* D019 WIr3 [P63/mmc]: DFT-LDA electronic density of states near the Fermi level (within about 0.2 eV) 0.506 states/eV per atom
* PtPd [Pmmn]: HSE06 hybrid DFT electronic density of states near the Fermi level (within about 0.2 eV) 1.106 states/eV per atom, mean carrier speed at the Fermi energy 4.747 10⁵ m/s
* ZnNb$_2$Sc [P4/mmm]: LDA (VWN) electronic density of states near the Fermi level (within about 0.2 eV) 1.121 states/eV per atom
* Zn$_5$LaP [P4/mmm], in the LaPd$_5$P lattice: HSE06 hybrid DFT electronic density of states near the Fermi level (within about 0.2 eV) 0.391 states/eV per atom